Formula  Symmetry  Functional  Mean atomic volume [Å³ per atom]
indium gallium aluminum phosphide (InGaAl2P4)  No. 115  PET-MAD-S 1.6 (machine-learned potential)  21.7